Computed values

In-Ga-Zn oxide (amorphous, 2:2:1 metal atomic ratio), O atom (bonded to 1 In, 2 Ga and 1 Zn; 3.48 Å from the defect) at interstitial H (charge -1; as H on metal; nearest metals In at 1.8 Å, Ga at 1.9 Å, Zn at 3.3 Å, In at 3.4 Å and In at 3.4 Å) / r2SCAN (remark: such values missed their lab check; a learned potential made the glass; usually not the lowest form at this charge; includes a lasting rearrangement of the glass) / quadrupole coupling C_Q of ¹⁷O: -2.94 MHz / field-gradient asymmetry η: 0.69
B19 WIr, r2SCAN structure, axes b < a < c / r2SCAN + SOC + Boltzmann transport with a constant mean free path (remark: not checked against measurements) / transverse orbital magnetoresistance Δρ/ρ (averaged over three axes, with field times mean free path at 100 T nm): 0.92 % / transverse orbital magnetoresistance Δρ/ρ (averaged over three axes, with field times mean free path at 1000 T nm): 25 % / longitudinal orbital magnetoresistance Δρ/ρ (averaged over three axes, with field times mean free path at 100 T nm): 0.15 % / longitudinal orbital magnetoresistance Δρ/ρ (averaged over three axes, with field times mean free path at 1000 T nm): 4.0 %
gaseous AsF2Cl, name: chlorodifluoroarsine / binary-encounter-Bethe (BEB) theory on Hartree-Fock orbitals with an ωB97M-V threshold (remark: not checked against measurements) / peak total electron-impact ionization cross section: 7.51 Å² / electron energy at the peak of the ionization cross section: 89 eV
monoclinic HfO2 in P21/c, interstitial B, charge -2, spin 1/2, about C1 symmetry, nucleus: O with 4 Hf at 2.12 to 2.27 Å, 2.64 Å from the atom with the most spin / r2SCAN on HSE06 geometries (remark: this charge is never the stable one; in a test radical the isotropic part was over 25% off the all-electron value) / isotropic ¹⁷O hyperfine coupling a: -46.2 MHz / axial ¹⁷O hyperfine coupling b (A∥ = a + 2b): -9.19 MHz
gas-phase reaction GeH3(NMe2) → GeH3 + NMe2 / PBE0-D3(BJ) (remark: not checked against measurements) / bond dissociation enthalpy at 298 K: 282.4 kJ/mol / reaction entropy at 298 K and 1 bar: 173 J/(mol K)
gaseous Al(PH3), name: (phosphine)aluminium / ωB97M-V without VV10//ωB97X-D3(BJ) / dipole moment: 2.10 D
alpha-quartz SiO2 in P3221, interstitial Pt, in its lowest form at each charge / DD-r2SCAN (remark: not checked against measurements) / transition level above valence band (+1/0): 5.63 eV / pressure coefficient of the transition level's height above the valence band (+1/0): 41 meV/GPa / pressure coefficient of the transition level's depth below the conduction band (+1/0): 88 meV/GPa
Br⁺ fragment ion production via e⁻ + GaCl2Br → GaCl2 + Br⁺ + 2e⁻ in the gas phase / PBE0-D3(BJ)//ωB97X-D3(BJ) (remark: not checked against measurements) / thermochemical threshold energy at 0 K: 15.26 eV
wurtzite AlN co-doped with 25% Mg and 25% Hf on the cation sublattice, with the dopants restricted to every other basal plane, stress-free, Al24Mg12Hf12N48 cell, single domain / LDA (remark: not checked against measurements) / elastic constant C11: 273 GPa / elastic constant C12: 126 GPa / elastic constant C13: 125 GPa / elastic constant C33: 182 GPa / elastic constant C44: 76 GPa
helium–argon neutral-atom pair in isolation, lowest electronic state found, head-on collision, by centre-of-mass energy / scalar-relativistic r2SCAN (remark: this method missed its lab check on noble gases' repulsion below 80 eV) / distance of closest approach (at 1 eV): 1.882 Å / distance of closest approach (at 3 eV): 1.579 Å / distance of closest approach (at 10 eV): 1.223 Å / distance of closest approach (at 30 eV): 0.859 Å / distance of closest approach (at 100 eV): 0.548 Å / distance of closest approach (at 300 eV): 0.3589 Å
sodium–tellurium neutral-atom pair in isolation, lowest electronic state found, positive if the Te end is positive / scalar-relativistic r2SCAN / dipole moment (1.3 Å apart): -2.84 D / dipole moment (1.4 Å apart): -3.38 D / dipole moment (1.5 Å apart): -3.99 D / dipole moment (1.6 Å apart): -4.62 D / dipole moment (1.8 Å apart): -5.57 D / dipole moment (2 Å apart): -6.22 D
interstitial F in amorphous In-Ga oxide (In:Ga = 1:2), at a site where it rests at charge -1 as a fluoride ion, with F bonded to In at 2.10 Å, In at 2.10 Å, Fermi level at the conduction band minimum, against ½F2 / HSE06 (relaxed in HSE06) (remark: a learned potential made the glass; not checked against measurements; one site in one model) / formation energy (charge -1): -3.22 eV